Computed values

compound & system & theory & remark & 1σ spread of the initial-state O 1s core-level shift over 37 defect sites, each averaged over O within 4 Å of the defect excluding hydroxyl O, referenced to the same atoms without the defect [eV] \\
\hline
a-InGaZnO$_4$ (low density, 5.53 g/cc) & interstitial H (charge +1) & r2SCAN meta-GGA & not checked against measurements; a learned potential made the glass; with the core hole its sign may differ; some sites aren't minima in HSE06; some sites include a lasting rearrangement of the glass & 0.09 \\